## sublimation Hf2(C7H17N2O)2(OEt)6(s) → Hf2(C7H17N2O)2(OEt)6(g) (C7H17N2O has SMILES CN(C)CC([O-])CN(C)C), molecular crystal, space group P-1, 2 formula units per primitive cell, hypothetical packing copied from the Ti analogue, an ordered model of a disordered crystal
PBE0-D4//rev-vdW-DF2 results
remark: the same calculation in rev-vdW-DF2 missed its lab check on differences between like compounds
E<sub>sub</sub> (no ZPE or thermal corrections): 155.5 kJ mol⁻¹
sublimation enthalpy at 298 K, estimated as the static lattice energy magnitude minus 2RT: 150.5 kJ mol⁻¹
change in D4 dispersion energy on sublimation (static, gas minus crystal): 180.8 kJ mol⁻¹

## solid Os(C5Me5)(C6H9O) (C6H9O has SMILES C=C(C)C=C(C)[O-]), molecular crystal, space group P212121, 4 formula units per primitive cell, hypothetical packing copied from the Ru analogue
rev-vdW-DF2 results
remark: this method missed its lab check on differences between like compounds; this functional's sublimation energies depend on the pseudopotentials
E<sub>sub</sub> (no ZPE or thermal corrections): 115.4 kJ mol⁻¹
sublimation enthalpy at 298 K, estimated as the static lattice energy magnitude minus 2RT: 110.5 kJ mol⁻¹
rigid-molecule static sublimation energy (in-crystal molecular geometry): 120.0 kJ mol⁻¹
ΔE<sub>relax</sub> (isolated molecule, crystal geometry → optimized geometry): -4.6 kJ mol⁻¹

## solid Lu(C5H4SiMe3)3 (C5H4SiMe3 has SMILES C[Si](C)(C)c1cc[cH-]c1), molecular crystal, space group Pbca, 8 formula units per primitive cell
rev-vdW-DF2 results
remark: this method missed its lab check on differences between like compounds; this functional's sublimation energies depend on the pseudopotentials
E<sub>sub</sub> (no ZPE or thermal corrections): 153.0 kJ mol⁻¹
sublimation enthalpy at 298 K, estimated as the static lattice energy magnitude minus 2RT: 148.0 kJ mol⁻¹
rigid-molecule static sublimation energy (in-crystal molecular geometry): 164.9 kJ mol⁻¹
ΔE<sub>relax</sub> (isolated molecule, crystal geometry → optimized geometry): -11.9 kJ mol⁻¹

## solid CoGa2(C5H10O2)2(tBu)4 (C5H10O2 has SMILES CC(C)(C[O-])C[O-]), molecular crystal, space group P-1, 3 formula units per primitive cell, an ordered model of a disordered crystal
r2SCAN-D4//rev-vdW-DF2 results
remark: the same calculation in rev-vdW-DF2 missed its lab check on differences between like compounds
E<sub>sub</sub> (no ZPE or thermal corrections): 129.8 kJ mol⁻¹
sublimation enthalpy at 298 K, estimated as the static lattice energy magnitude minus 2RT: 124.8 kJ mol⁻¹
change in D4 dispersion energy on sublimation (static, gas minus crystal): 98.7 kJ mol⁻¹

## solid Pb(C15H27Si)2 (C15H27Si has SMILES Cc1c(C)c([Si](C)(C)C(C)(C)C)[c-](C)c1C), molecular crystal, space group P21/c, 2 formula units per primitive cell, an ordered model of a disordered crystal
r2SCAN+rVV10//rev-vdW-DF2 results
remark: the same calculation in rev-vdW-DF2 missed its lab check on differences between like compounds
E<sub>sub</sub> (no ZPE or thermal corrections): 168.2 kJ mol⁻¹
sublimation enthalpy at 298 K, estimated as the static lattice energy magnitude minus 2RT: 163.2 kJ mol⁻¹

## solid Pr(C13H23)3 (C13H23 has SMILES C=C(C=C([CH2-])C(C)(C)C)C(C)(C)C), molecular crystal, space group P-1, 2 formula units per primitive cell
r2SCAN+rVV10//rev-vdW-DF2 results
remark: the same calculation in rev-vdW-DF2 missed its lab check on differences between like compounds
E<sub>sub</sub> (no ZPE or thermal corrections): 177.1 kJ mol⁻¹
sublimation enthalpy at 298 K, estimated as the static lattice energy magnitude minus 2RT: 172.1 kJ mol⁻¹

## the sublimation In2(tBu)4(C2H6NO)2(s) → In2(tBu)4(C2H6NO)2(g) (C2H6NO has SMILES CN(C)[O-]), molecular crystal, space group P-1, 2 formula units per primitive cell, hypothetical packing copied from the Ga analogue
r2SCAN-D4//rev-vdW-DF2 results
remark: the same calculation in rev-vdW-DF2 missed its lab check on differences between like compounds; the real compound may be bridged, and far less volatile
E<sub>sub</sub> (no ZPE or thermal corrections): 128.1 kJ mol⁻¹
sublimation enthalpy at 298 K, estimated as the static lattice energy magnitude minus 2RT: 123.1 kJ mol⁻¹
change in D4 dispersion energy on sublimation (static, gas minus crystal): 86.8 kJ mol⁻¹

## conversion 2 HgI<sub>2</sub> (solid) → Hg<sub>2</sub>I<sub>4</sub> (gas), layered structure, space group I41/amd, 8 formula units per primitive cell
r2SCAN-D4//rev-vdW-DF2 results
remark: the same calculation in rev-vdW-DF2 missed its lab check on differences between like compounds
E<sub>sub</sub> (no ZPE or thermal corrections): 124.9 kJ mol⁻¹
molar enthalpy of sublimation at T = 298 K: 119.9 kJ mol⁻¹

## the sublimation 1/2 Ti2(C8H13O3)2(OiPr)6(s) → TiC17H34O6(g) (C8H13O3 has SMILES CC([O-])=CC(=O)OC(C)(C)C), molecular crystal, space group P-1, 2 formula units per primitive cell, hypothetical packing copied from the Zr analogue
r2SCAN+rVV10//rev-vdW-DF2 results
remark: the same calculation in rev-vdW-DF2 missed its lab check on differences between like compounds
E<sub>sub</sub> (no ZPE or thermal corrections): 147.7 kJ mol⁻¹
sublimation enthalpy at 298 K, estimated as the static lattice energy magnitude minus 2RT: 142.7 kJ mol⁻¹

## solid Re(C5HMe4)O3 (C5HMe4 has SMILES Cc1c(C)c(C)[cH-]c1C), molecular crystal, space group P21/c
r2SCAN-D4//rev-vdW-DF2 results
remark: the same calculation in rev-vdW-DF2 missed its lab check on differences between like compounds
E<sub>sub</sub> (no ZPE or thermal corrections): 119.8 kJ mol⁻¹
molar enthalpy of sublimation at T = 298 K: 114.1 kJ mol⁻¹
change in D4 dispersion energy on sublimation (static, gas minus crystal): 53.8 kJ mol⁻¹

## sublimation 1/2 Zn2(C6H14O2PSe2)4(s) → ZnC12H28O4P2Se4(g) (C6H14O2PSe2 has SMILES CC(C)OP(=[Se])([Se-])OC(C)C), molecular crystal, space group C2/c, 2 formula units per primitive cell
r2SCAN+rVV10//rev-vdW-DF2 results
remark: the same calculation in rev-vdW-DF2 missed its lab check on differences between like compounds
E<sub>sub</sub> (no ZPE or thermal corrections): 151.3 kJ mol⁻¹
sublimation enthalpy at 298 K, estimated as the static lattice energy magnitude minus 2RT: 146.3 kJ mol⁻¹

## solid Sn(C16H36N3O)2 (C16H36N3O has SMILES CC(C)(C)NCC([O-])(CNC(C)(C)C)CNC(C)(C)C), molecular crystal, space group P21/c, 4 formula units per primitive cell
PBE0-D4//rev-vdW-DF2 results
remark: the same calculation in rev-vdW-DF2 missed its lab check on differences between like compounds
E<sub>sub</sub> (no ZPE or thermal corrections): 139.1 kJ mol⁻¹
sublimation enthalpy at 298 K, estimated as the static lattice energy magnitude minus 2RT: 134.2 kJ mol⁻¹
change in D4 dispersion energy on sublimation (static, gas minus crystal): 166.2 kJ mol⁻¹

## solid Ru(C3H9O3P)4H2 (C3H9O3P has SMILES COP(OC)OC), molecular crystal, space group P-1, 6 formula units per primitive cell
r2SCAN+rVV10//rev-vdW-DF2 results
remark: the same calculation in rev-vdW-DF2 missed its lab check on differences between like compounds
E<sub>sub</sub> (no ZPE or thermal corrections): 164.9 kJ mol⁻¹
sublimation enthalpy at 298 K, estimated as the static lattice energy magnitude minus 2RT: 159.9 kJ mol⁻¹

## solid Cu3(C11H24N3)2(NMe2) (C11H24N3 has SMILES CN(C)C(=NC(C)(C)C)[N-]C(C)(C)C), molecular crystal, space group P21/c, 4 formula units per primitive cell
r2SCAN+rVV10//rev-vdW-DF2 results
remark: the same calculation in rev-vdW-DF2 missed its lab check on differences between like compounds
E<sub>sub</sub> (no ZPE or thermal corrections): 156.2 kJ mol⁻¹
sublimation enthalpy at 298 K, estimated as the static lattice energy magnitude minus 2RT: 151.2 kJ mol⁻¹